Task: estimate the PW6B95-D3(BJ)//ωB97X-D3(BJ) result for the gas-phase reaction Ru(cyclo[CHCHCHCHN])(EtCp) + C6H5OH → Ru(OC6H5)(EtCp) + cyclo[CHCHCHCHNH] (second reactant: a molecular model of a phenolic hydroxyl; surface modeled: an oxidised carbon mask, or a resist) (remark: not checked against measurements; the saddle lies below the separated products).
Answer: enthalpy barrier at 298 K with respect to the free reactants on the singlet potential energy surface 94.0 kJ mol⁻¹

Q: What does transition-state theory on r2SCAN+rVV10 give for MoCl5 adsorbed on a full inhibitor layer of butanethiol (bound by BuSH → C4H9S* + ½ H2; 6.1 per nm²), less one molecule per cell, on clean Cu(111) (supercell area of 1.48 nm²) (remark: not checked against measurements; each molecule is taken to wait as the bound ion; it binds more strongly between the inhibitors; the adsorbed precursor is ionized, so this holds only at about one per cell; with estimated vibrations)?
A: The kB T² d ln k_des/dT for molecular desorption at 400 °C is 1.62 eV, the log10 of the attempt frequency for molecular desorption in s⁻¹ at 400 °C is 16.8, the log10 of the molecular desorption rate constant in s⁻¹ at 250 °C is 1.3, the log10 of the molecular desorption rate constant in s⁻¹ at 400 °C is 4.8 and the log10 of the molecular desorption rate constant in s⁻¹ at 550 °C is 6.9.